Formula & Case & Theory & Remark & Thermodynamic charge-state transition energy (+2/+1) measured from the valence band top of 4H-SiC [eV] & Thermodynamic charge-state transition energy (+1/0) measured from the valence band top of 4H-SiC [eV] \\
\hline
interstitial C near the interface of SiO2 on 4H-SiC(11-20) & 0.8 Å into the amorphous SiO2 from interface 1, bonded to 1 C + 1 O at charge +2, bonded to 1 C + 1 O + 1 Si at charge 0 & TASK & one site in one model; a metastable level in HSE06; the same calculation in HSE06 missed its lab check & 1.81 & 0.37 \\